| Compound | Case | Theory | Shortest Mg-Ir distance from the solute [Å] | net atomic charge of the Mg solute (Bader) [e] | Voronoi cell volume of the Mg solute [Å^3] |
|---|---|---|---|---|---|
| Ir (fcc) sigma-7 (321)[1̄11] symmetric tilt grain boundary with Mg solute | most favorable segregation site, 1 solute per 0.83 nm² | r²SCAN | 2.68 | 1.65 | 15.7 |